Calculated properties

PbAu2O4 (I4_1/a) was studied in HSE06@PBE, where its calculated band gap equals 1.66 eV.
GeSi7 (R3) (-3% biaxial strain in the (0001) plane) was studied in PBEsol, where its calculated band gap equals 0.00 eV.
Ge2As2Te5 (P-3m1) (+4.5% (0001) biaxial strain, out-of-plane dimension fixed) was studied in LDA, where its calculated band gap equals 0.19 eV.
A sheet of ZnTeMoO6 was studied in r2SCAN, where its calculated band gap equals 3.38 eV.